Zn and Hf co-doped wurtzite Al<sub>0.67</sub>Sc<sub>0.33</sub>N (2.08% and 2.08% of cation sites, respectively), zero stress, one Al<sub>30</sub>Sc<sub>16</sub>HfZnN<sub>48</sub> special quasirandom structure (SQS) / r2SCAN+rVV10 / mean Al bond length 1.907 Å